Computed values

AlNaGeO4 (Pmc2_1, No. 26) was studied in r2SCAN, where its formation energy from the elements equals -2.41 eV per atom.